DFT results

compound & case & theory & remark & ΔE_seg(L6→L1, the top layer), negative for favourable segregation [eV] & E(layer 2) − E(layer 6) [eV] & segregation energy from the sixth atomic layer to the third atomic layer, negative if favourable [eV] & layer-6-to-layer-4 segregation energy, negative values favour segregation [eV] \\
\hline
clean GaAs(110) & neutral Sn atom on Ga's site, 1.35 nm² cell & HSE06-D3(BJ)//r2SCAN+rVV10 & r2SCAN+rVV10 missed its lab check; its electronic state is in doubt & -1.22 & -0.50 & -0.34 & -0.23 \\